* α-quartz SiO2 (space group P3_221), oxygen-site fluorine next to silicon-site phosphorus, charge -1, spin 1/2, about C1 symmetry, nucleus: Si with 3 O at 1.67 to 1.71 Å, 1 F at 1.69 Å and 1 P at 2.47 Å, 2.47 Å from the atom with the most spin: DD-PBE0 on HSE06 geometries (remark: this charge is never the stable one) net spin on the atom (in its Voronoi cell) 0.257 electrons
* Ru(0001) surface with a 1/4 ML p(2×2) oxygen adlayer in hcp hollow sites, O atom (bonded to Mo, and to Ru of the surface) of intact adsorbed MoOCl4, coverage 0.99 per nm²: r2SCAN ΔSCF on r2SCAN+rVV10 geometries (remark: its lab check passed, but had no case like this; at best metastable, as a reacted form is lower) core-level O 1s binding energy (from the Fermi level, calibrated to one measured line) 530.34 eV
* diamond-cubic Ge, carbon at a substitutional site next to a single vacancy, net spin 0 μB at charge 0 and 1 μB at charge -1: HISS (remark: the spin is unsure; may be a broken-symmetry spin state; such values missed their lab check) relaxation energy (charge 0, from the geometry of charge -1) 0.21 eV, Huang Rhys factor (charge 0, from the geometry of charge -1) 17, effective phonon energy (charge 0, along the 0/-1 configuration coordinate) 12 meV, relaxation energy (charge -1, from the geometry of charge 0) 0.09 eV, Huang Rhys factor (charge -1, from the geometry of charge 0) 6.7, effective phonon energy (charge -1, along the 0/-1 configuration coordinate) 14 meV
* nitrogen incorporated in place of oxygen in an amorphous oxide of In, Ga and Zn in the atomic ratio 4:2:3, charge -1, as a nitride ion, with N bonded to Ga at 1.88 Å, Zn at 1.97 Å, Zn at 2.00 Å, In at 2.19 Å: r²SCAN (remark: a learned potential made the glass) highest harmonic wavenumber of the defect's atoms, with the host held 643 cm-1, Bader charge of that N -1.58 e
* bare Ag(111) surface, ordered monolayer of the thiol C10H5F17S (R-SH → RS* + ½ H2, R = 1H,1H,2H,2H-perfluorodecyl), 3.47 molecules per nm², 1 per cell: optB88-vdW on rev-vdW-DF2 geometries (remark: not checked against measurements; noisy by about 0.05 eV) work function of the uncoated surface 4.77 eV
* Ni(CH2CHCH2)* + H* → Ni* + CH3CHCH2* step on the Si-terminated (111) facet of NiSi2: rev-vdW-DF2 (remark: the saddle is only one stage's, and another may be higher; DFT didn't follow the whole path) Ni-C distance in the transition state (breaking bond) 2.09 Å, C-H distance in the transition state (forming bond) 1.57 Å, magnitude of the transition state's imaginary frequency (rigid slab) 1278 cm-1, net Bader charge on the adsorbate in the transition state -0.54 e, zero-point correction to the forward barrier -0.07 eV
* CH2C(O)CHCC(ads) on the mixed Sc–Si termination of ScSi(010) (unit cell edges c < a < b): RPBE//rev-vdW-DF2 (remark: the same calculation in rev-vdW-DF2 missed its lab check) formation energy (against CH4(g), H2O(g) and H2(g)) 6.85 eV
* a-InGaZnO4 (cooling rate 3 K/ps), In atom (bonded to 5 O; 3.94 Å from the defect) at interstitial H (charge -1; as H on metal; nearest metals Zn at 1.5 Å, Ga at 2.5 Å, Ga at 2.7 Å, In at 2.9 Å and Ga at 3.0 Å): r²SCAN (remark: such values missed their lab check, which had only other elements; a learned potential made the glass; usually not the lowest form at this charge; includes a lasting rearrangement of the glass) quadrupole coupling C_Q of ¹¹⁵In 263 MHz, field-gradient asymmetry η 0.23
* sixth intermediate in the aqueous cleavage of the Si-N bond of Si(NH2)2F-N(SiH3)2 (a cluster model of silicon nitride) by water, 3 further explicit waters, in pure water, associative path; at this point: adduct: ωB97M-V/SMD//B3LYP-D4 Si-N Wiberg bond order (bond to the leaving group) 0.36, intrinsic atomic orbital charge on the central Si 1.79 e, intrinsic atomic orbital charge on the leaving N -1.08 e
* dissociative electron ionisation of an isolated AuI2 molecule into AuI⁺, atomic iodine and 2 outgoing electrons: B2GP-PLYP-D3(BJ)//ωB97X-D3(BJ) (remark: not checked against measurements) thermochemical threshold energy at 0 K 10.99 eV
* gaseous PbBr2⁻, doublet, anion of: lead dibromide: ωB97X-D3(BJ) Hirshfeld charge on the Pb atom -0.08 e, Hirshfeld charge on each Br atom -0.46 e, Hirshfeld spin population on the Pb atom 0.89, Hirshfeld spin population on each Br atom 0.05
* gas-phase dissociative ionization e⁻ + Ni(vtms)(CO)2 → Ni(vtms)(CO) + CO⁺ + 2 e⁻, vtms: vinyltrimethylsilane: PBE0-D3(BJ)//ωB97X-D3(BJ) (remark: not checked against measurements) thermochemical threshold energy at 0 K 15.61 eV
* a-InGaZnO (In:Ga:Zn = 1:3:6), O atom (bonded to 2 Ga and 2 Zn; 2.83 Å from the defect) at interstitial H (charge -1; as H on metal; nearest metals Ga at 1.6 Å, Zn at 1.9 Å, Ga at 2.5 Å, Zn at 3.2 Å and Zn at 3.5 Å): r²SCAN (remark: not checked against measurements; a learned potential made the glass; usually not the lowest form at this charge; without the cell's charged background, about 0.2 eV higher per unit of positive charge; with the core hole its sign may differ) initial-state O 1s binding-energy shift (relative to its element's mean in the defect-free film) 0.15 eV, initial-state O 1s binding-energy shift (relative to the same atom without the defect) -0.25 eV
* the gas-phase dissociative ionization e⁻ + CoOBr2 → CoOBr⁺ (rearranged) + Br + 2 e⁻: ωB97M-V//ωB97X-D3(BJ) (remark: not checked against measurements; unsure, as CCSD(T) disagrees) thermochemical threshold energy at 0 K 10.98 eV
* gas-phase oxygen atom transfer reaction MoI4 + N2O → MoOI4 + N2: transition-state theory with Eckart tunneling on ωB97M-V//ωB97X-D3(BJ) (remark: this method missed its lab check on rates; spin-contaminated; needs a change of spin, so may be far slower; a path in another spin may be far faster) log10 of the reaction probability per collision (100 °C, singlet path, high-pressure limit) -24.5, log10 of the reaction probability per collision (200 °C, singlet path, high-pressure limit) -20.4, log10 of the reaction probability per collision (300 °C, singlet path, high-pressure limit) -17.5, log10 of the reaction probability per collision (400 °C, singlet path, high-pressure limit) -15.4
* adsorbed layer of atomic hydrogen on NiSi(010) (Ni/Si-terminated, cell axes b < a < c), 1.16 nm² cell: harmonic free energies on r2SCAN+rVV10//rev-vdW-DF2 (remark: not checked against measurements; rough, and ignores reactions) equilibrium coverage (200 °C, under 10 Pa of H2) 6.9 per nm², equilibrium coverage (300 °C, under 10 Pa of H2) 3.5 per nm², equilibrium coverage (400 °C, under 10 Pa of H2) 0.0 per nm²
* surface decomposition of SiH3Cl* to SiH2Cl* + H* on the Si termination of NbSi2(10-12): rev-vdW-DF2 (remark: this method missed its lab check) activation barrier from the adsorbed reactant 0.02 eV, energy of the transition state relative to the gas-phase reactant -0.98 eV
* amorphous ternary oxide containing indium and gallium in a mole ratio of 1 to 1, Ga atom (neighbours O at 1.84, 1.84 and 1.89 Å; H at 1.66 Å; nearest metal Ga at 3.12 Å; 1.66 Å from the defect) at an O vacancy holding one H (charge -1; as H on metal; the missing O was bonded to 1 In and 2 Ga; nearest metals Ga at 1.9 Å, Ga at 2.1 Å, In at 2.2 Å, In at 3.5 Å and Ga at 3.7 Å): HSE06 ΔSCF on r2SCAN geometries (remark: not checked against measurements; a learned potential made the glass; metals trap two of the electrons, and in HSE06 such forms are almost never as stable as charge +1; without the cell's charged background, about 0.2 eV higher per unit of positive charge) core-level Ga 2p binding-energy shift (relative to its element's mean in the defect-free film) 0.07 eV
* tetragonal SnP, r2SCAN structure: LAK + Boltzmann transport with a constant mean free path (remark: the same calculation in r2SCAN missed its lab check; so anisotropic that a polycrystal's value can lie far from the mean) apparent carrier density from the size of the mean Hall coefficient at 295 K 2.19 ×10²² cm⁻³, Hall mobility at 295 K per nm of mean free path 2.23 cm²/(V s)
* charge-compensated Eu-doped tetragonal HfO2 (P42/nmc) with Eu on 6.25% of cation sites and vacancies on 1.56% of O sites, stress-free, one quasi-random Hf30Eu2O63 cell: PBEsol (remark: not checked against measurements; the tetragonal cell is distorted, and is tetragonal only on average; the cell is held, and may deform if free) mean optical permittivity 5.12
* Σ3 [1-10] (77-2)_1/(1 1 10)_2 asymmetric tilt boundary in a bcc W bicrystal: RPBE (remark: not checked against measurements) work of separation 5.27 J/m²
* gas-phase electron-impact dissociative ionization Ga(NH2) + e⁻ → NH2⁺ + Ga + 2e⁻: PBE0-D3(BJ)//ωB97X-D3(BJ) (remark: not checked against measurements) thermochemical threshold energy at 0 K 14.67 eV
* monoclinic HfO2, hafnium-site titanium next to a nitrogen interstitial, charge +1, C1 symmetry, local vibrational mode: the only one: r²SCAN share of the mode's kinetic energy (on the defect's N) 0.53, share of the mode's kinetic energy (on an O 1.43 Å from the defect's N) 0.29, share of the mode's kinetic energy (on an O 1.47 Å from the defect's N) 0.14
* gas-phase ion-pair formation e⁻ + GaMe3(PH3) → GaMe2(PH3)⁺ + CH3⁻ + e⁻: CCSD(T)//ωB97X-D3(BJ) (remark: not checked against measurements) thermochemical threshold energy at 0 K 8.44 eV
* neutral Na atom interacting with a neutral Rb atom in vacuum, lowest electronic state found: scalar-relativistic r2SCAN energy of the next electron configuration found above the lowest (0.2 Å apart) 0.16 eV, energy of the next electron configuration found above the lowest (0.25 Å apart) 0.40 eV, energy of the next electron configuration found above the lowest (0.3 Å apart) 0.85 eV, energy of the next electron configuration found above the lowest (0.35 Å apart) 0.80 eV, energy of the next electron configuration found above the lowest (0.4 Å apart) 0.78 eV, energy of the next electron configuration found above the lowest (0.45 Å apart) 0.78 eV
* O2 substituting for N in freestanding monolayer h-BN: rev-vdW-DF2 (remark: the conduction band edge is a weakly bound state; such values missed their lab check) transition level below conduction band (+1/0) 4.64 eV, transition level below conduction band (0/-1) 2.88 eV
* Si(001) surface with a 2×1 surface unit cell and Cl termination, neutral P atom on Si's site, 2.36 nm² cell: RPBE//r2SCAN+rVV10 (remark: r2SCAN+rVV10 missed its lab check) segregation energy from the ninth atomic layer to the top atomic layer (negative if favourable) 0.85 eV, segregation energy from the ninth atomic layer to the second atomic layer (negative if favourable) -0.01 eV, segregation energy from the ninth atomic layer to the third atomic layer (between the dimer rows) (negative if favourable) 0.20 eV, segregation energy from the ninth atomic layer to the third atomic layer (under a dimer row) (negative if favourable) -0.04 eV, segregation energy from the ninth atomic layer to the fourth atomic layer (between the dimer rows) (negative if favourable) 0.11 eV, segregation energy from the ninth atomic layer to the fourth atomic layer (under a dimer row) (negative if favourable) -0.09 eV
* surface reaction cyclo[CCCH2CHCHCCH2CH](ads) → cyclo[CCCH2CHCHCCHCH](ads) + H(ads) on Rh(111): harmonic transition-state theory on r2SCAN+rVV10//rev-vdW-DF2 (remark: the same calculation in rev-vdW-DF2 missed its lab check on barriers; the slab's lower magnetic state isn't used) log10 of the forward rate constant in s⁻¹ (200 °C) 9.4, log10 of the forward rate constant in s⁻¹ (300 °C) 10.1, log10 of the forward rate constant in s⁻¹ (400 °C) 10.6, log10 of the backward rate constant in s⁻¹ (300 °C, per site at unit coverages) 5.5
* fluorinated alpha-Al2O3(0001), 15.3 F/nm², ligand transfer F* + SiCl3(CH3) → Cl* + SiFCl2(CH3), which hands Cl to a top Al atom (originally bonded to 3 O and 3 F), 1.37 nm² cell: ωB97M-V//r2SCAN+rVV10 (remark: not checked against measurements; a surface atom is also pulled from its site; the product has a lower form) reaction energy (from the separated reactants to the separated products) 2.24 eV, desorption energy of the gaseous product 0.65 eV
* a-InGaZnO (In:Ga:Zn = 1:1:4), O atom (bonded to 4 Zn; 3.54 Å from the defect) at an O vacancy (charge 0; the missing O was bonded to 2 Ga and 1 Zn; nearest metals Ga at 1.4 Å, Ga at 1.6 Å, Zn at 1.7 Å, Ga at 3.1 Å and Ga at 3.5 Å): r²SCAN (remark: such values missed their lab check; a learned potential made the glass) quadrupole coupling C_Q of ¹⁷O -2.85 MHz, field-gradient asymmetry η 0.87
* Cr(CO)6 adsorbed on Si(100)-(2×1), with one H on each dimer atom, coverage 0.85 per nm², intact: r2SCAN+rVV10 deformation energy of the surface 0.00 eV, deformation energy of the adsorbate 0.00 eV, interaction energy of the deformed adsorbate and surface -0.40 eV, nonlocal dispersion term of the adsorption energy -0.33 eV
* gas-phase reaction SeFCl → SeCl + F: a collision-limit estimate on r2SCAN-D4//PBE0-D3(BJ) (remark: not checked against measurements) log10 of an upper bound on the high-pressure rate constant in s⁻¹ (200 °C) -20.3, log10 of an upper bound on the high-pressure rate constant in s⁻¹ (300 °C) -13.9, log10 of an upper bound on the high-pressure rate constant in s⁻¹ (400 °C) -9.5